Formula, Symmetry, Method, Result
AlSe, C2/m, r2SCAN+D3(BJ), density ρ 3.359 g/cm^3; average distance from each atom to its closest neighbor 2.449 Å; lattice parameter a 10.13 Å; lattice constant b 3.751 Å; lattice parameter β (conventional cell) 105.8 deg; minimum Al–neighbor distance d_min 2.449 Å
Sr7CaAs4, R3m, DFT-r2SCAN, density ρ 2.988 g/cm^3; average distance from each atom to its closest neighbor 3.016 Å; lattice parameter a 9.062 Å; lattice parameter c 22.34 Å; average of the 6 shortest interatomic distances from the As site 3.055 Å
YAsO3, R3m, DFT-r2SCAN, density ρ 4.047 g/cm^3; average distance from each atom to its closest neighbor 1.875 Å; lattice parameter a 6.092 Å; lattice parameter c 8.114 Å; average of the 6 shortest interatomic distances from the As site 2.545 Å
TaTiC, Cm, DFT-r2SCAN, density ρ 9.935 g/cm^3; average distance from each atom to its closest neighbor 2.133 Å; lattice parameter a 5.317 Å; lattice constant b 9.262 Å; lattice parameter c 4.904 Å; lattice parameter β (conventional cell) 90.19 deg
YZr2Au, P4mm, DFT-r2SCAN, density ρ 8.220 g/cm^3; average distance from each atom to its closest neighbor 3.029 Å; lattice parameter a 3.346 Å; lattice parameter c 8.449 Å; average of the 4 shortest interatomic distances from the Au site 2.923 Å
EuScZn4, Pmmm, DFT-PBEsol, density ρ 6.916 g/cm^3; average distance from each atom to its closest neighbor 2.662 Å; lattice parameter a 3.193 Å; lattice constant b 4.419 Å; lattice parameter c 7.800 Å; average of the 14 shortest interatomic distances from the Eu site 3.106 Å
Ga2Al2BiSb3, C2, DFT-r2SCAN, density ρ 5.336 g/cm^3; average distance from each atom to its closest neighbor 2.673 Å; lattice parameter a 13.87 Å; lattice constant b 6.204 Å; lattice parameter c 6.205 Å; lattice parameter β (conventional cell) 116.5 deg
Sn2AlNbO6, Pmm2, DFT-HSE06, density ρ 5.886 g/cm^3; average distance from each atom to its closest neighbor 1.922 Å; lattice parameter a 3.761 Å; lattice constant b 7.607 Å; lattice parameter c 4.469 Å; average of the 11 shortest interatomic distances from the Sn site 2.768 Å
YHf2Al6, P6/mmm, DFT-r2SCAN, density ρ 6.091 g/cm^3; average distance from each atom to its closest neighbor 2.693 Å; lattice parameter a 7.726 Å; lattice parameter c 3.205 Å; average of the 14 shortest interatomic distances from the Hf site 3.048 Å
TaNb2W2Ti, Cmmm, DFT-r2SCAN, density ρ 12.69 g/cm^3; average distance from each atom to its closest neighbor 2.783 Å; lattice parameter a 3.215 Å; lattice constant b 4.600 Å; lattice parameter c 13.84 Å; average of the 8 shortest interatomic distances from the Ti site 2.842 Å
Ba2Sr2Cd4Si3Ge, I4mm, DFT-r2SCAN, density ρ 5.340 g/cm^3; average distance from each atom to its closest neighbor 3.014 Å; lattice parameter a 6.503 Å; lattice parameter c 15.54 Å; average of the 4 shortest interatomic distances from the Cd site 2.852 Å
Te3SeO8, Pm, r2SCAN+D3(BJ), density ρ 5.416 g/cm^3; average distance from each atom to its closest neighbor 1.810 Å; lattice parameter a 4.369 Å; lattice constant b 5.261 Å; lattice parameter c 7.867 Å; lattice parameter β (conventional cell) 90.75 deg
BaCu2SnS2Se2, C2, DFT-PBEsol, density ρ 5.235 g/cm^3; average distance from each atom to its closest neighbor 2.439 Å; lattice parameter a 10.18 Å; lattice constant b 7.388 Å; lattice parameter c 6.584 Å; lattice parameter β (conventional cell) 129.2 deg
RuB, P6_3/mmc, DFT-r2SCAN, density ρ 9.216 g/cm^3; average distance from each atom to its closest neighbor 2.118 Å; lattice parameter a 3.384 Å; lattice parameter c 4.067 Å; average of the 6 shortest interatomic distances from the Ru site 2.202 Å
Nb2VS3, R32, DFT-r2SCAN, density ρ 6.187 g/cm^3; average distance from each atom to its closest neighbor 2.468 Å; lattice parameter a 5.644 Å; lattice parameter c 9.719 Å; Nb–neighbour distance averaged over the 6 closest atoms 2.492 Å; V–neighbour distance averaged over the 6 closest atoms 2.465 Å
TiNb3Si8, Cm, DFT-r2SCAN, density ρ 5.153 g/cm^3; average distance from each atom to its closest neighbor 2.501 Å; lattice parameter a 7.090 Å; lattice constant b 7.143 Å; lattice parameter c 7.237 Å; lattice parameter β (conventional cell) 104.2 deg
Na2GeTeO6, R-3, DFT-HSE06, density ρ 5.476 g/cm^3; average distance from each atom to its closest neighbor 1.970 Å; lattice parameter a 5.280 Å; lattice parameter c 12.89 Å; average of the 6 shortest interatomic distances from the Ge site 1.894 Å
Ca2SiTe4, I-42m, DFT-r2SCAN, density ρ 3.483 g/cm^3; average distance from each atom to its closest neighbor 2.678 Å; lattice parameter a 7.627 Å; lattice parameter c 10.14 Å; average of the 4 shortest interatomic distances from the Ca site 3.073 Å
Ti3GaAl2, Cmmm, DFT-r2SCAN, density ρ 4.673 g/cm^3; average distance from each atom to its closest neighbor 2.799 Å; lattice parameter a 3.962 Å; lattice constant b 11.90 Å; lattice parameter c 4.027 Å; average of the 12 shortest interatomic distances from the Ga site 2.819 Å
Co4Cu5, I4/mmm, DFT-PBEsol, density ρ 9.365 g/cm^3; average distance from each atom to its closest neighbor 2.468 Å; lattice parameter a 7.435 Å; lattice parameter c 3.550 Å; average of the 12 shortest interatomic distances from the Cu site 2.491 Å
Ti2TaWN4, I4/mmm, DFT-PBEsol, density ρ 10.97 g/cm^3; average distance from each atom to its closest neighbor 2.129 Å; lattice parameter a 4.284 Å; lattice parameter c 8.521 Å; average of the 6 shortest interatomic distances from the W site 2.137 Å
Al3BP4, Cm, DFT-r2SCAN, density ρ 2.462 g/cm^3; average distance from each atom to its closest neighbor 2.185 Å; lattice parameter a 13.79 Å; lattice constant b 3.683 Å; lattice parameter c 6.448 Å; lattice parameter β (conventional cell) 117.3 deg
CrF6, R-3, r2SCAN+rVV10, density ρ 3.272 g/cm^3
SnCdHg3S5, R3m, DFT-HSE06, density ρ 6.037 g/cm^3; average distance from each atom to its closest neighbor 2.573 Å; lattice parameter a 4.194 Å; lattice parameter c 53.80 Å; average of the 4 shortest interatomic distances from the Sn site 2.815 Å